At the r2SCAN level, neutral Vac_Pd in Sc4PdNi2Cu (R-3m) (32-atom supercell) shows a density of states within about 0.4 eV of the Fermi energy of 0.684 states/eV per atom.

At the PBEsol level, Pd3Al (Pm-3m) shows a density of states within about 0.4 eV of the Fermi energy of 0.714 states/eV per atom.

At the PBEsol level, TaSiC2 (P-4m2) shows a density of states within about 0.4 eV of the Fermi energy of 0.277 states/eV per atom.

At the LDA level, neutral O_i in Cs4O5At (I4) (30-atom supercell) (remark: doubtful: the average over energy may be far from the value at the Fermi level itself, and can even change the other way) shows a density of states within about 0.4 eV of the Fermi energy of 0.382 states/eV per atom.

At the HSE06 level, In substituting for Ag (site 3 of 3) in CaAg6Al6 (C2/m) (1 in 12) shows a density of states within about 0.4 eV of the Fermi energy of 0.251 states/eV per atom.

At the r²SCAN+SOC level, Ti4WC4N (R-3m) shows a density of states within about 0.4 eV of the Fermi energy of 0.307 states/eV per atom.

According to optB88-vdW, neutral S_Mo (site 1 of 2) in ordered TaMoS1.5Se2.5 (P3m1) (36-atom supercell) has a density of states within about 0.4 eV of the Fermi energy of 0.480 states/eV per atom.

According to TM, neutral Vac_Se (site 1 of 6) in TaSn3S2Se6 (P3m1) (48-atom supercell) (remark: doubtful: the average over energy may be far from the value at the Fermi level itself, and can even change the other way) has a density of states within about 0.4 eV of the Fermi energy of 0.163 states/eV per atom.

According to HSE06, Nb substituting for Ni in Ni2In3 (P-3m1) (1 in 12) has a density of states within about 0.4 eV of the Fermi energy of 0.308 states/eV per atom.

At the LDA level, neutral Vac_Mo in HfMoFe4 (F-43m) (24-atom supercell) shows a density of states within about 0.4 eV of the Fermi energy of 1.484 states/eV per atom, a spin polarization ratio near the Fermi energy of -3.75 %, a total magnetic moment per cell of 12.62 Bohr magnetons and a highest spin magnetic moment among all atomic sites of 0.899 Bohr magnetons.

According to PBEsol, iron carbide (Pnma) (remark: doubtful) has a density of states within about 0.4 eV of the Fermi energy of 0.985 states/eV per atom.

At the HSE06 level, neutral Ti_Sb in Ti5TaSb2 (P-4m2) (32-atom supercell) shows a density of states within about 0.4 eV of the Fermi energy of 0.985 states/eV per atom.

According to HSE06, neutral Ni_Hf in Hf2PdNi3Al2 (P-4m2) (32-atom supercell) has a density of states within about 0.4 eV of the Fermi energy of 0.453 states/eV per atom.

At the vdW-DF-C09 level, BaTaNb3O6 (I4/mmm) shows a density of states within about 0.4 eV of the Fermi energy of 0.261 states/eV per atom.

According to HSE06, Ni_Pd (site 3 of 3) in Pd5Au2Cu (Pbam) (site fraction 1/20) has a density of states within about 0.4 eV of the Fermi energy of 0.476 states/eV per atom and a highest spin magnetic moment among all atomic sites of 1.039 Bohr magnetons.

At the r2SCAN level, Ti6Si2CN2 (C2) shows a density of states within about 0.4 eV of the Fermi energy of 0.457 states/eV per atom.